First-principles data

We ran PBEsol (partly with r2SCAN force constants) + T-matrix and Boltzmann transport on C incorporated on the Mg sublattice in rock-salt MgO (defect charge +2, C in a relaxed off-site position, scattering by free carriers excluded, 1e20 defects per cm³) (remark: the same calculation in r2SCAN missed its lab check on dopants that give free carriers; the defect's scattering is probably a little low) and found that its reduction of the lattice thermal conductivity at 300 K is 35 % and its added thermal resistivity at 300 K is 9.8 m K/kW.

We ran optB88-vdW//rev-vdW-DF2 on CH2 adsorbed on Si-terminated Mo3Si(110) (remark: the same calculation in rev-vdW-DF2 missed its lab check) and found that its formation energy (against CH4(g) and H2(g)) is 0.88 eV.

When an O atom (bonded to 3 Hf at 2.00 to 2.18 Å; 4.3 Å into the monoclinic HfO2(010) from the electrode's outer plane) in a stack of monoclinic HfO2(010) between TiN(001) electrodes with 3.7 more O per nm² is calculated with LAK ΔSCF on r2SCAN geometries (remark: atoms' shifts narrowly missed their lab check; one small model of the interface; the shift's zero is unsure by a few tenths of an eV), the core-level O 1s binding-energy shift (relative to the mean line 3 to 5.5 Å from the metal in the monoclinic HfO2(010)) is -0.31 eV.

We ran RPBE-D3//r2SCAN+rVV10 on atomic H adsorbed on Ge(100)-(2×1), with one SH and one H on each dimer, and every SH on the same side of the row (surface coverage 0.78 /nm²) (remark: not checked against measurements; a bond of the surface opens) and found that its adsorption energy (negative if bound) is -1.56 eV and its adsorption energy (against half a free H2 molecule) is 0.73 eV.

When the gas-phase reaction WOF4 → WF4 + O is calculated with ωB97M-V//PBE0-D3(BJ) (remark: not checked against measurements), the reaction enthalpy at 298 K is 666.0 kJ/mol.

When tricarbonyl(trimethylenemethane)ruthenium adsorbed on a full inhibitor layer of pivalic acid (bound by tBuCOOH → C5H9O2* + ½ H2; 3.8 per nm²) on bare Ru(0001) (1.57 nm² cell) is calculated with transition-state theory on optB88-vdW//r2SCAN+rVV10 (remark: not checked against measurements; with estimated vibrations), the Arrhenius activation energy of molecular desorption (250 °C) is 0.66 eV, the log10 of the rate constant of molecular desorption in s⁻¹ (150 °C) is 9.7, the log10 of the rate constant of molecular desorption in s⁻¹ (250 °C) is 11.2 and the log10 of the rate constant of molecular desorption in s⁻¹ (350 °C) is 12.2.

We ran r2SCAN meta-GGA on Pca2_1 ZrO2:(Y,Ti) with 6.25% Y and 3.12% Ti on the cation sublattice and 1.56% charge-compensating V_O on the O sublattice (cell and ions relaxed to zero stress, single Zr29Y2TiO63 SQS cell, single-domain state, 1 along the long axis, 3 along P measured from the fluorite phase) (remark: not checked against measurements) and found that its elastic constant C44 is 76 GPa, its elastic constant C55 is 66 GPa and its elastic constant C66 is 106 GPa.

When a shorted metal-ferroelectric-metal structure of Pca2_1 ZrO2(001) with O-terminated IrO2(100) as top and bottom electrodes (8 cation planes thick, rutile IrO2 strained to fit the film, single domain, polarization counted from cubic fluorite, polarity named as it started, at the interface that the polarization points toward) is calculated with r2SCAN+rVV10 (remark: not checked against measurements; the film didn't stay uniform, so its phase and any polarization are only the starting ones; an electrode reconstructed; an interface reacted; the film reconstructed here), the areal density of contacts from the film's O to the electrode's Ir is 7.5 per nm², the shortest length of contacts from the film's O to the electrode's Ir is 1.95 Å, the mean length of contacts from the film's O to the electrode's Ir is 2.00 Å, the areal density of contacts from the film's Zr to the electrode's O is 10.0 per nm², the shortest length of contacts from the film's Zr to the electrode's O is 2.04 Å and the mean length of contacts from the film's Zr to the electrode's O is 2.27 Å.

When the reaction Si-O + NH3 → Si-NH2 + H-O of one molecule with one Si-O bond in glassy Si4O5N2 (reactant complex at a single typical site: bond length 1.61 Å, Si under attack with 3 O and 1 N neighbors, departing O with 2 Si neighbors and a bond angle of 131°) is calculated with r2SCAN+rVV10 (remark: a learned potential made the glass), the Bader charge of the attacked Si is 3.23 e, the Bader charge of the leaving O is -1.63 e, the Bader charge of the molecule's N is -1.45 e and the Bader charge of the transferred H is 0.52 e.

When gaseous Te2 (name: ditellurium) is calculated with ωB97M-V//ωB97X-D3(BJ), the ground-state spin multiplicity is 3.

We ran ωB97M-V//ωB97X-D3(BJ) on the gas-phase dissociation RuBr⁺ → Ru + Br⁺ (remark: not checked against measurements; includes a large, rough spin-orbit shift; an atom's spin-orbit lowering may be too small) and found that its dissociation energy at 0 K is 6.87 eV.

We ran TASK on V_O–2H complex near the interface of a-Al2O3 on a-InGaZnO4 (z = 1.6 Å into amorphous InGaZnO4, with z = 0 at interface 2) (remark: one site in one model; the glass itself may hold the carrier; the passivant doesn't stay bonded at the defect; a nearby site is lower; a lower state of another sort isn't counted; includes a wider rearrangement of the stack; an unsure charge correction; the same calculation in HSE06 missed its lab check) and found that its transition level above valence band of amorphous InGaZnO4 (+4/+2) is 1.62 eV.

We ran r2SCAN meta-GGA on an O atom (neighbours Zn at 1.89 Å (which has 4 O), Zn at 1.98 Å (3 O), Zn at 2.05 Å (4 O), Zn at 2.27 Å (4 O); 2.54 Å from the defect) at an O vacancy holding two H (charge 0; as two H on metals; the missing O was bonded to 1 In and 3 Zn; nearest metals Zn at 1.8 Å, In at 2.1 Å, Zn at 2.1 Å, Zn at 2.6 Å and Zn at 3.5 Å) in non-crystalline In–Ga–Zn oxide with [In]:[Ga]:[Zn] = 1:1:2 (remark: not checked against measurements; a learned potential made the glass; with the core hole its sign may differ) and found that its initial-state O 1s binding-energy shift (relative to its element's mean in the defect-free film) is 0.30 eV and its initial-state O 1s binding-energy shift (relative to the same atom without the defect) is 0.31 eV.

We ran r2SCAN meta-GGA on a Ga atom (bonded to 4 O; 2.52 Å from the defect) at an O vacancy (charge +2; the missing O was bonded to 1 Ga and 2 Zn; nearest metals Zn at 2.2 Å, Zn at 2.4 Å, Ga at 2.5 Å, Ga at 2.7 Å and Ga at 2.7 Å) in a-InGaZnO4 (cooling rate 270 K/ps) (remark: such values missed their lab check; a learned potential made the glass; includes a lasting rearrangement of the glass) and found that its quadrupole coupling C_Q of ⁷¹Ga is 26.6 MHz and its field-gradient asymmetry η is 0.01.

When N at an interstitial site in β-SiC (ground-state structure at each charge state q) is calculated with HSE06 hybrid DFT (remark: the spin is unsure; not checked against measurements), the transition level above valence band (+2/+1) is 0.37 eV, the pressure coefficient of the transition level's height above the valence band (+2/+1) is 1 meV/GPa and the pressure coefficient of the transition level's depth below the conduction band (+2/+1) is -4 meV/GPa.

We ran scalar-relativistic ωB97M-V on a single gas-phase pair of neutral Ti and Ru atoms (collision: head-on, energy: CM frame, electronic state: lowest found) (remark: not checked against measurements) and found that its distance of closest approach (at 1 eV) is 1.491 Å, its distance of closest approach (at 3 eV) is 1.447 Å, its distance of closest approach (at 10 eV) is 1.347 Å, its distance of closest approach (at 30 eV) is 1.201 Å, its distance of closest approach (at 100 eV) is 0.994 Å and its distance of closest approach (at 300 eV) is 0.796 Å.